DFT results

rutile stannic oxide (#136), Be(i) migration, path: the lowest for long-range travel along one line, charge +2
functional: HSE06 hybrid DFT
remark: not checked against measurements
minimum eigenvalue of ΔPij = Pij(saddle) − ⟨Pij(ground state)⟩, averaged over orientations, P being the elastic dipole tensor (positive for expansion): -2.7 eV
middle eigenvalue of ΔP = P_saddle − ⟨P_ground state⟩, with ⟨ ⟩ the average over orientations (positive for lattice expansion): -0.2 eV
max. principal value of the migration dipole tensor, transition state minus orientational average of the ground state (> 0 for expansion): 3.1 eV

alpha-cobalt, Va(Co)-mediated Pd(Co) diffusion, path: the lowest for long-range travel
functional: DFT (PBEsol)
remark: a rival form or path lies close; the same calculation in RPBE missed its lab check
minimum eigenvalue of ΔPij = Pij(saddle) − ⟨Pij(ground state)⟩, averaged over orientations, P being the elastic dipole tensor (positive for expansion): -2.3 eV
middle eigenvalue of ΔP = P_saddle − ⟨P_ground state⟩, with ⟨ ⟩ the average over orientations (positive for lattice expansion): 3.1 eV
max. principal value of the migration dipole tensor, transition state minus orientational average of the ground state (> 0 for expansion): 6.6 eV

GaAs (gallium(III) arsenide), Va(As)-mediated Te(As) diffusion, path: the lowest for long-range travel, charge -2
functional: HSE06 hybrid DFT
remark: a rival form or path lies close; the same calculation in r2SCAN missed its lab check
minimum eigenvalue of ΔPij = Pij(saddle) − ⟨Pij(ground state)⟩, averaged over orientations, P being the elastic dipole tensor (positive for expansion): -20.0 eV
middle eigenvalue of ΔP = P_saddle − ⟨P_ground state⟩, with ⟨ ⟩ the average over orientations (positive for lattice expansion): 0.2 eV
max. principal value of the migration dipole tensor, transition state minus orientational average of the ground state (> 0 for expansion): 6.4 eV

anatase titania (#141), Pt(i) migration, path: the lowest for long-range travel, charge +2
functional: DFT (PBEsol)
remark: not checked against measurements
minimum eigenvalue of ΔPij = Pij(saddle) − ⟨Pij(ground state)⟩, averaged over orientations, P being the elastic dipole tensor (positive for expansion): -1.1 eV
middle eigenvalue of ΔP = P_saddle − ⟨P_ground state⟩, with ⟨ ⟩ the average over orientations (positive for lattice expansion): 4.9 eV
max. principal value of the migration dipole tensor, transition state minus orientational average of the ground state (> 0 for expansion): 10.2 eV

HfSiO4 (hafnium orthosilicate) (#141), C(i) migration, path: the lowest for long-range travel along one line, charge +4
functional: r2SCAN meta-GGA
remark: a rival form or path lies close; not checked against measurements
minimum eigenvalue of ΔPij = Pij(saddle) − ⟨Pij(ground state)⟩, averaged over orientations, P being the elastic dipole tensor (positive for expansion): -12.3 eV
middle eigenvalue of ΔP = P_saddle − ⟨P_ground state⟩, with ⟨ ⟩ the average over orientations (positive for lattice expansion): 5.3 eV
max. principal value of the migration dipole tensor, transition state minus orientational average of the ground state (> 0 for expansion): 10.6 eV

θ-aluminum oxide, Hf(i) migration, path: the lowest for long-range travel along one line, charge +2
functional: HSE06 hybrid DFT
remark: depends on the cell's size; a rival form or path lies close; not checked against measurements
minimum eigenvalue of ΔPij = Pij(saddle) − ⟨Pij(ground state)⟩, averaged over orientations, P being the elastic dipole tensor (positive for expansion): -24.3 eV
middle eigenvalue of ΔP = P_saddle − ⟨P_ground state⟩, with ⟨ ⟩ the average over orientations (positive for lattice expansion): -14.4 eV
max. principal value of the migration dipole tensor, transition state minus orientational average of the ground state (> 0 for expansion): 7.2 eV

InP (indium(III) phosphide), Ca(i) migration, path: the lowest for long-range travel, charge +2
functional: DFT (PBEsol)
remark: a rival form or path lies close; the same calculation in r2SCAN missed its lab check
minimum eigenvalue of ΔPij = Pij(saddle) − ⟨Pij(ground state)⟩, averaged over orientations, P being the elastic dipole tensor (positive for expansion): -5.6 eV
middle eigenvalue of ΔP = P_saddle − ⟨P_ground state⟩, with ⟨ ⟩ the average over orientations (positive for lattice expansion): 4.6 eV
max. principal value of the migration dipole tensor, transition state minus orientational average of the ground state (> 0 for expansion): 4.6 eV

cubic tantalum monocarbide, Va(Ta)-mediated Cu(Ta) diffusion, path: the lowest for long-range travel
functional: r2SCAN meta-GGA
remark: a rival form or path lies close; not checked against measurements
minimum eigenvalue of ΔPij = Pij(saddle) − ⟨Pij(ground state)⟩, averaged over orientations, P being the elastic dipole tensor (positive for expansion): 5.1 eV
middle eigenvalue of ΔP = P_saddle − ⟨P_ground state⟩, with ⟨ ⟩ the average over orientations (positive for lattice expansion): 12.8 eV
max. principal value of the migration dipole tensor, transition state minus orientational average of the ground state (> 0 for expansion): 27.5 eV

hexagonal germania, Al(i) migration, path: the lowest for long-range travel, charge +1
functional: r2SCAN meta-GGA
remark: not checked against measurements
minimum eigenvalue of ΔPij = Pij(saddle) − ⟨Pij(ground state)⟩, averaged over orientations, P being the elastic dipole tensor (positive for expansion): -11.4 eV
middle eigenvalue of ΔP = P_saddle − ⟨P_ground state⟩, with ⟨ ⟩ the average over orientations (positive for lattice expansion): -6.9 eV
max. principal value of the migration dipole tensor, transition state minus orientational average of the ground state (> 0 for expansion): -4.4 eV

ZrSiO4 (I41/amd), Al migration by the interstitial mechanism, path: the lowest for long-range travel along one line, charge +3
functional: r2SCAN meta-GGA
remark: not checked against measurements
minimum eigenvalue of ΔPij = Pij(saddle) − ⟨Pij(ground state)⟩, averaged over orientations, P being the elastic dipole tensor (positive for expansion): 1.3 eV
middle eigenvalue of ΔP = P_saddle − ⟨P_ground state⟩, with ⟨ ⟩ the average over orientations (positive for lattice expansion): 4.1 eV
max. principal value of the migration dipole tensor, transition state minus orientational average of the ground state (> 0 for expansion): 4.5 eV

cubic boron nitride, B-vacancy-assisted migration of B-site Zn, path: the lowest for long-range travel, charge -4
functional: DFT (PBEsol)
remark: the pair may not be bound; not checked against measurements
minimum eigenvalue of ΔPij = Pij(saddle) − ⟨Pij(ground state)⟩, averaged over orientations, P being the elastic dipole tensor (positive for expansion): -8.3 eV
middle eigenvalue of ΔP = P_saddle − ⟨P_ground state⟩, with ⟨ ⟩ the average over orientations (positive for lattice expansion): -2.5 eV
max. principal value of the migration dipole tensor, transition state minus orientational average of the ground state (> 0 for expansion): 14.4 eV